Simulation summary

Task: estimate the r2SCAN result for VAl2W3 in P4/mmm.
Answer: volume 15 Å³ per atom

Q: What does r2SCAN give for PbCd5S6 in R3 (remark: without LO-TO splitting)?
A: The highest zone-center phonon frequency is 308 cm⁻¹.

Q: What does TASK give for Cd₄SSe₂Te in P-4m2?
A: The hole mass (harmonic mean over directions) is 0.371 m_e.

Task: estimate the PBEsol result for Sn₃PbS₈ in P422.
Answer: density of states within about 0.4 eV of the Fermi level 0.072 states/eV per atom, shear modulus (Hill average) 23.17 GPa, Young's modulus (Hill average) 61.61 GPa, highest zone-centre vibration of the computed cell 471.6 cm⁻¹, Poisson's ratio (Hill average) 0.330 and longitudinal speed of sound in a polycrystal 4.206 km/s